DFT results

When MgBe(SO4)2 (space group C2) is calculated with GW (G₀W₀@r2SCAN), the calculated VBM–CBM gap is 10.1 eV.
When RbAg4As2 (space group P63/mmc) is calculated with r2SCAN+rVV10, the calculated VBM–CBM gap is 0.0 eV.
We ran DFT (PBE) on Na5Ge4Cl (space group P-42m) and found that its calculated VBM–CBM gap is 0.0 eV.
We ran r2SCANh on BaAgSeF (space group P4/nmm) and found that its calculated VBM–CBM gap is 2.3 eV.
We ran HSE06 hybrid DFT on CsRbPt (space group Pnma) and found that its calculated VBM–CBM gap is 2.3 eV.
When SnSe (orthorhombic distorted rocksalt) is measured, the band gap is 0.9 eV. When SnSe (tin selenide) (space group P4/nmm) is calculated with HSE06 hybrid DFT, the calculated VBM–CBM gap is 0.1 eV.
When CaCu2TeBr2 (space group P21/c) is calculated with HSE06 with spin-orbit coupling, the calculated VBM–CBM gap is 0.4 eV.
When Ba2PdPt2B2 (space group Cmcm) is calculated with r2SCAN meta-GGA, the calculated VBM–CBM gap is 0.0 eV.